NbW3S5Te3 (P3m1), (0001) in-plane biaxial strain of +3% by r²SCAN+D3(BJ) => computed E_gap 0.0 eV